formula & case & method & remark & result \\
\hline
ZrO2 (polar orthorhombic, No. 29) doped with La on 12.5% of cation sites and F on 6.25% of anion sites & fully relaxed, one Zr28La4O60F4 SQS, uniform switching through the tetragonal P4_2/nmc structure & DFT-LDA & the same calculation in r2SCAN+rVV10 missed its lab check; real films switch at far lower fields & intrinsic coercive field from max. dE/dP along the path, forward switching 6.9 MV/cm; intrinsic coercive field from max. dE/dP along the path, backward switching 2.3 MV/cm \\
β-Si3N4(0001) termination carrying 6.0 NH2 + 6.0 NH per nm² & surface N atom (bonded to Si, and to Mo of the adsorbate; accepting an H bond from N; 0.1 Å below the adsorbate-free surface's top heavy atom) beside the adsorbed product of the step N-H* + MoF6 → N-MoF5* + HF, adsorbate coverage of 0.67 per nm² & HSE06 ΔSCF on r2SCAN+rVV10 geometries & its lab check passed, but had no case like this; the product may have lower forms; less sure, as electrons probably drifted into a level that the hole pulls down & binding energy E_b of the nitrogen 1s level with respect to the vacuum level of the surface without adsorbates (calibrated to one measured line) 400.81 eV; binding energy offset of the nitrogen 1s photoemission peak from the substrate's own peak 0.38 eV \\
(101)-oriented α-cristobalite SiO2 with a single-silanol surface concentration of 4.9 × 10¹⁴ cm⁻² & Cl atom (bonded to B) of intact adsorbed BCl3, adsorbate coverage of 0.61 per nm² & PBEsol ΔSCF on r2SCAN+rVV10 geometries & not checked against measurements & E_B(Cl 2p3/2) − E_B(Cl 2p3/2, Cl bonded to B in BCl3 gas) -2.07 eV \\
clean iridium (111) surface & ordered monolayer of the thiol C12H26S (R-SH → RS* + ½ H2, R = dodecyl), areal density 5.24 nm⁻², 1-molecule supercell & BEEF-vdW on rev-vdW-DF2 geometries & this kind of calculation missed its lab check; such changes were mostly too negative & coating-induced work function change -2.19 eV \\
pristine W(110) & reaction PC4H11O3* → PC4H10O2* + HO* at a full inhibitor layer of butylphosphonic acid (bound by BuPO3H2 → PC4H10O3* + ½ H2; 5.4 per nm²), surface cell area 1.48 nm² & optB88-vdW//r2SCAN+rVV10 & r2SCAN+rVV10 missed its lab check on layers' densities and losses; an unconfirmed saddle; other bonds change too & greatest barrier out of a local minimum on the reaction path 0.77 eV \\
α-AlF3(11-20) & reaction Al* + pyridine(g) → Al(py)* (py = pyridine) at a top Al atom (originally bonded to 5 F), 1.39 nm² cell & HSE06-D3(BJ)//r2SCAN+rVV10 & not checked against measurements & ligand uptake energy (negative = exothermic) -2.00 eV \\
gas-phase reaction SnHEt3 → SnHEt2 + Et & - & a collision-limit estimate on ωB97M-V//PBE0-D3(BJ) & not checked against measurements & upper-limit estimate of log10(k_∞ / s⁻¹) at T = 200 °C -9.7; upper-limit estimate of log10(k_∞ / s⁻¹) at T = 300 °C -4.5; upper-limit estimate of log10(k_∞ / s⁻¹) at T = 400 °C -0.9 \\
vacancy-compensated Y-doped Pca2₁ ZrO2, Y on 6.25% of cation sites and vacancies on 1.56% of O sites & (111) thin film, in-plane biaxial strain +2%, one Zr30Y2O63 quasirandom supercell, homogeneous ferroelectric switching along the Pbcm path in which O²⁻ penetrates the cation planes & DFT-LDA & the same calculation in r2SCAN+rVV10 missed its lab check; real films switch at far lower fields & intrinsic coercive field from max. dE/dP along the path, forward switching 18.4 MV/cm; intrinsic coercive field from max. dE/dP along the path, backward switching 17.0 MV/cm \\